First-principles data

Task: estimate the binary-encounter-Bethe (BEB) theory on Hartree-Fock orbitals with an ωB97M-V threshold result for gaseous [InCl3]2 (name: indium trichloride dimer) (remark: not checked against measurements).
Answer: kiz (Maxwellian, Te = 2 eV) 3e-16 m³/s, kiz (Maxwellian, Te = 3 eV) 3.3e-15 m³/s, kiz (Maxwellian, Te = 5 eV) 2.6e-14 m³/s and kiz (Maxwellian, Te = 10 eV) 1.5e-13 m³/s

Task: estimate the harmonic transition-state theory on optB88-vdW//rev-vdW-DF2 result for SiF2N(CH3)2(ads) → N(CH3)2(ads) + SiF2(ads) on Mo3Si(110) with Si termination (remark: the same calculation in rev-vdW-DF2 missed its lab check on barriers).
Answer: log10 of the forward rate constant in s⁻¹ at 200 °C 4.3, log10 of the forward rate constant in s⁻¹ at 300 °C 5.9, log10 of the forward rate constant in s⁻¹ at 400 °C 7.1 and log10 of the backward rate constant in site⁻¹ s⁻¹ at 300 °C and unit coverages 11.0

Task: estimate the LDA result for a 5-layer stack of GaSe in AbbA CaaC AbbA CaaC AbbA stacking (site letters run upward through the stack, cations lowercase and anions uppercase) (remark: not checked against measurements).
Answer: theoretical energy band gap 1.1 eV

Task: estimate the HSE06 on r²SCAN geometries result for a Ga atom (neighbours O at 1.76, 1.82 and 1.94 Å; H at 1.72 Å; nearest metal Zn at 3.03 Å; 1.72 Å from the defect) at an O vacancy holding one H (charge +1; as H on metal; the missing O was bonded to 1 In and 2 Ga; nearest metals Ga at 1.8 Å, Ga at 1.8 Å, In at 2.2 Å, Zn at 3.4 Å and In at 3.4 Å) in amorphous InGaZnO4 of low density (5.53 g/cm³) (remark: such values missed their lab check; a learned potential made the glass).
Answer: quadrupole interaction constant C_Q of the ⁷¹Ga nucleus -31.9 MHz and ηQ 0.77

Q: What does scalar-relativistic r²SCAN give for an isolated pair of neutral Ne and Ba atoms (lowest electronic state found, spin-unrestricted)?
A: The ⟨S²⟩ at 2 Å is 0.00, the ⟨S²⟩ at 2.2 Å is 0.00, the ⟨S²⟩ at 2.4 Å is 0.00, the ⟨S²⟩ at 2.6 Å is 0.00, the ⟨S²⟩ at 2.8 Å is 0.00 and the ⟨S²⟩ at 3 Å is 0.00.

Task: estimate the PBE0-D3(BJ)//ωB97X-D3(BJ) result for the gas-phase dissociative ionization e⁻ + C2N2 → NCC + N⁺ + 2 e⁻ (parent molecule: cyanogen).
Answer: thermodynamic energy threshold E_thr at 0 K 23.31 eV

Task: estimate the PBEsol ΔSCF on HSE06 geometries result for an Al atom (bonded to 5 O at 1.73 to 1.92 Å; 3.5 Å into the amorphous Al2O3 from the interface) in a stack of Al2O3 on the In-terminated InP(001) surface (remark: atoms' shifts narrowly missed their lab check; one small model of the interface; the frozen core made Al's shifts 12% off in test molecules).
Answer: core-level shift (CLS) of Al 2p from its mean binding energy at interior sites of the amorphous Al2O3 -0.46 eV, Al 2p binding-energy shift in the initial-state approximation, referenced to the mean line inside the amorphous Al2O3 layer -0.42 eV and final-state part of the Al 2p CLS (vs. a-Al2O3 interior mean) -0.04 eV

Task: estimate the r²SCAN result for an extra In atom in hydrogenated amorphous silicon carbonitride (SiCN:H) with 39% H (charge +3, mean over cells' lowest sites) (remark: this method missed its lab check; the glass is a bond-switching model).
Answer: first-neighbour distance of the In atom 1.90 angstrom

Q: What does RPBE on rescaled PBEsol geometries give for the ledge along [010] on the (100)-oriented surface of Al [Fm-3m] (no reconstruction, monolayer-high, from the (501) vicinal surface with 10.0 Å wide terraces) (remark: rough, as it depends on the slab's thickness; such dipoles came out smaller than the few measured ones)?
A: The step dipole moment per repeat unit (positive when it reduces the work function) is 0.060 D.

Task: estimate the rev-vdW-DF2 result for surface-bound MoO2(NH3)Br2 on (001)-oriented, Mo/N-terminated beta-phase Mo2N (remark: this method missed its lab check).
Answer: formation energy w.r.t. Mo(s) + HBr(g) + NH3(g) + H2O(g) + H2(g) -7.25 eV

Q: What does HSE06 on r²SCAN+rVV10 geometries give for V_O at the 180° (100) DW in polar o-phase Hf0.5Zr0.5O2 (Pca2_1) (tetragonal mode preserved across the wall, polar layers in registry, layered cation order along c, q = +2, defect at (0.25, 0.75, 0.25) in the nonpolar parent cell, 3-fold coordinated O site, one defect per 51 Å² of wall, wall motion with O remaining in its cation tetrahedron) (remark: not checked against measurements; the defect changes its form as the wall passes; a layer can be half reversed, so the wall's places are only nominal; the periodic cell distorts the wall's potential step; the wall slides freely from some places; the fixed cell favours places midway through a step; depends on the cell's width; a well on the path isn't counted; uncorrected for its images' field, which can attract the wall)?
A: The highest overall energy barrier for domain-wall motion past the defect in the easier direction is 0.955 eV and the overall migration barrier of the domain wall past the defect in the harder direction is 1.004 eV.

Q: What does transition-state theory on ωB97M-V//r²SCAN+rVV10 with a CCSD(T) cluster correction give for the reaction SiH4(g) + H* → SiH3* + H2(g) (exchange with a surface group; the molecule's Si atom gives one of its own H atoms to the leaving group, and takes the surface's) at a surface Si atom on Si(001)-(2×1):H (surface supercell of 2.36 nm²) (remark: not checked against measurements)?
A: The log10 r (r in s⁻¹ per free site), from the gas phase at 1 Torr and 400 °C is -12.4, the log10 r (r in s⁻¹ per free site), from the gas phase at 1 Torr and 600 °C is -8.2, the log10 r (r in s⁻¹ per free site), from the gas phase at 1 Torr and 800 °C is -5.5, the log10 r (r in s⁻¹ per free site), from the gas phase at 1 Torr and 1000 °C is -3.6 and the log10[k(400 °C)/s⁻¹], starting from the adsorbed state is -5.3.